First-principles data

According to r2SCAN+rVV10, a free-standing Hf₀.₅Zr₀.₅O₂ slab (parent phase: polar orthorhombic Pca21, orientation: (110), cation layers: 8) (2 H₂O adsorbed for every 37 Å² of each face, alternately stacked Hf and Zr planes, polar direction parallel to c) (remark: not checked against measurements; sensitive to the arrangement of H) has an average bond length d of OH with 3 cation neighbors on the lower-vacuum-level side of 2.26 Å and a mean QTAIM charge of OH bonded to 3 cations at the surface with the lower vacuum energy level of -0.68 e.
At the r2SCAN+rVV10 level, a free-standing HfO₂ slab (parent phase: polar orthorhombic Pca21, orientation: (101), cation layers: 8) (P ∥ c, 3 HF(ads) per face, 36 Å² cell) (remark: not checked against measurements; it may have no barrier to the lower form; only metastable) shows a ⟨d(M–OH)⟩ for μ_3-OH on the P+ face of 2.26 Å, an average Bader charge qB of OH bridging 3 cations on the positively polarised face of -0.67 e, an avg. H₂O–cation bond length (H₂O bound to 1 cation, positive polar face) of 2.28 Å and an avg. Bader partial charge of H₂O (bound to 1 cation, positive polar surface) of 0.06 e.
According to r2SCAN+rVV10, a free-standing (011) slab of monoclinic (P21/c) ZrO₂ with 8 cation layers (surface loading of 4 H₂O for every 38 Å² of each face) (remark: not checked against measurements) has an average bond length of surface OH bridging 3 metal atoms of 2.28 Å, an average Bader charge per surface OH group with 3 cation neighbors of -0.70 e, a mean q_Bader of H₂O at the surface (cation coordination number 0) of -0.03 e, a mean metal–ligand bond length of surface H₂O species attached to 1 metal centre of 2.32 Å and a net Bader charge averaged over surface H₂O units each bonded to 1 metal ion of -0.01 e.
According to r2SCAN+rVV10, an isolated ZnO(11-20) slab of 10 cation planes built from the P6_3mc wurtzite phase (surface loading of 3 HF for every 29 Å² of each face) (remark: not checked against measurements) has an average bond length of surface OH bridging 3 metal atoms of 2.02 Å, an average Bader charge per surface OH group with 3 cation neighbors of -0.62 e, a mean metal–ligand bond length of surface H₂O species attached to 1 metal centre of 1.97 Å and a net Bader charge averaged over surface H₂O units each bonded to 1 metal ion of 0.09 e.